{"formula": "gas-phase silylation Ni(acac)2 + SiH4 → Ni(SiH3)(acac) + Hacac", "case": "Hacac: acetylacetone (enol), acac: acetylacetonate", "xc": "transition-state theory with Eckart tunneling on ωB97M-V//ωB97X-D3(BJ) (ωB97X-V for some structures)", "remark": "not checked against measurements; a ground state's spin is unsure", "log₁₀[k∞(100 °C)/(cm³ molec⁻¹ s⁻¹)]": -33.4, "log₁₀[k∞(200 °C)/(cm³ molec⁻¹ s⁻¹)]": -29.1, "log₁₀[k∞(300 °C)/(cm³ molec⁻¹ s⁻¹)]": -26.2, "log₁₀[k∞(400 °C)/(cm³ molec⁻¹ s⁻¹)]": -24.2}
{"formula": "ZrO2 (amorphous)", "case": "reaction Zr-O + HCl → Zr-Cl + H-O of one molecule with one Zr-O bond, for one representative 2.02 Å Zr–O bond, attacked Zr coordinated by 7 O, leaving O by 3 Zr, at 107° and 145° to the breaking bond", "xc": "PBE0-D3(BJ) on r²SCAN+rVV10 geometries", "remark": "a learned potential made the glass; the molecule falls apart with no barrier; the attacked bond doesn't fully break", "theoretical Γ-point band gap of the product supercell [eV]": 5.95}
{"formula": "free-standing (010) slab of monoclinic (P21/c) HfO2 with 6 cation layers", "case": "each surface carrying 2 added HF per 26 Å²", "xc": "LDA on r²SCAN+rVV10 geometries", "remark": "not checked against measurements", "surface formation energy (mean of both faces, relative to the crystal and free HF at 0 K) [J/m²]": -1.13, "E − E_ref (ref.: bulk monoclinic P21/c with isolated HF at 0 K) [meV per cation]": -309.9, "ΔE_ads per HF vs. the bare slab (exothermic if negative) [eV]": -2.355}
{"formula": "reaction CH3NCH* → CH3N* + CH* on Si/Ti-terminated C54-TiSi2(131) (axes a < b < c)", "xc": "RPBE//rev-vdW-DF2", "remark": "the surface itself rearranges", "reaction barrier measured from the adsorbed reactant [eV]": 1.28}
{"formula": "ethylenediamine-assisted hydrolysis of the Si–Si bond in the silicon cluster model SiH2(SiH3)-SiH3 in aqueous solution", "case": "associative pathway, 3 additional explicit waters, etchant concentration 1 mol/L", "xc": "ωB97M-V/C-PCM//B3LYP-D4", "remark": "this method missed its lab check", "Gibbs free energy of the fourth transition state (H transfer) relative to the separated reactants at 25 °C [kJ mol⁻¹]": 70.4, "G_rel of the product complex (25 °C, reference: infinitely separated reactants) [kJ mol⁻¹]": -40.4}
{"formula": "an extra Ir atom in amorphous Ta50N32O18", "case": "relaxed from the largest voids, mean over sites", "xc": "r²SCAN", "remark": "this method missed its lab check; a learned potential made the glass; the glass settled further at some sites; single hops understate the barrier to diffusion", "lowest hopping barrier (single jump) [eV]": 1.76, "E_sol(TS) of the lowest-barrier hop, ref. bulk Ir [eV]": 2.41}
{"formula": "Si(100)-2×1 with the dangling bond of every dimer atom saturated by one F", "case": "etch step (*Si)2(*SiF)Si• + CH3Cl(g) → (*Si)2(*SiF)SiCl + CH3(g) (the dangling bond taking Cl from CH3Cl), simulation cell of 1.18 nm²", "xc": "transition-state theory on r²SCAN+rVV10", "remark": "this method missed its lab check on barriers; semilocal DFT tends to lower or remove radicals' barriers", "log10 of the reaction rate per free site in s⁻¹ from the gas phase at 1 Torr and 25 °C": 4.6, "log10 of the reaction rate per free site in s⁻¹ from the gas phase at 1 Torr and 250 °C": 4.1, "log10 of the reaction rate per free site in s⁻¹ from the gas phase at 1 Torr and 600 °C": 4.1, "log10 of the elementary-step rate constant in s⁻¹ from the adsorbed state at T = 25 °C": 8.5, "log10 of the elementary-step rate constant in s⁻¹ from the adsorbed state at T = 250 °C": 10.4, "log10 of the elementary-step rate constant in s⁻¹ from the adsorbed state at T = 600 °C": 11.5}
{"formula": "inverse perovskite Ca3NTl", "case": "r²SCAN geometry", "xc": "r²SCAN", "G/A (ballistic) across (001) [×10¹⁵ S/m²]": 0.335, "G/A (ballistic) across (110) [×10¹⁵ S/m²]": 0.428, "G/A (ballistic) across (111) [×10¹⁵ S/m²]": 0.490}
{"formula": "diamond (carbon)", "case": "substitutional chlorine impurity (ClC), charge -2, spin 1/2, about Cs symmetry, nucleus: C with 4 C at 1.53 to 1.54 Å, 3.73 Å from the atom with the most spin, mean of 2 alike", "xc": "HSE06", "isotropic ¹³C hyperfine coupling constant [MHz]": 17.1, "anisotropic ¹³C HFC A_aniso (A∥ = A_iso + 2A_aniso) [MHz]": 1.10, "atomic spin population (Voronoi partitioning) [electrons]": 0.010, "local s-channel spin population (PAW-sphere projection) [electrons]": 0.002, "p-projected spin magnetization within the atom's PAW sphere [electrons]": 0.005}
{"formula": "HfCp2Me2 adsorbed on amorphous SiO2 with 4.1 Si-CH3 per nm²", "case": "associative (non-dissociative) adsorption at 0.69 nm⁻²", "xc": "ωB97M-V//r²SCAN+rVV10", "remark": "not checked against measurements; one small patch, and a learned potential made the glass", "adsorption energy (negative if bound) [eV]": -0.69}
{"formula": "wurtzite CoO(0001) with 5.7 bridging OH per nm² (a model of native cobalt oxide)", "case": "inhibitor layer of aniline (bound by aniline + OH* → C6H6N* + H2O), A = 1.40 nm² per cell", "xc": "HSE06-D3(BJ)//r²SCAN+rVV10", "remark": "r2SCAN+rVV10 missed its lab check on layers' densities and losses", "saturation coverage, until sites run out or further molecules gain over 0.5 eV less than the first [molecules per nm²]": 3.6}
{"formula": "one potassium atom on an unsupported 1T-ZrS2 monolayer with two sulfur vacancies, one on each side, at the closest possible distance", "case": "most stable binding configuration", "xc": "r²SCAN+rVV10", "atom-to-midplane distance of the sheet [Å]": 3.33, "Bader partial charge of potassium [e]": 0.90, "site-projected moment of K (Hirshfeld scheme) [μB]": 0.00, "net spin moment [μB]": 1, "d_min(K–S) [Å]": 3.17, "d_min(K–Zr) [Å]": 3.91}